First-principles data

crystal, method, remark, ΔE_rxn (species adsorbed separately) [eV]
bond scission of adsorbed CH2C that gives CHC* and H* on iridium (100), rev-vdW-DF2, not checked against measurements, -0.34
elementary step HCO* → CH* + O* on D0₂₃-type ZrAl3(110) with Al termination, r2SCAN+rVV10//rev-vdW-DF2, not checked against measurements, -2.22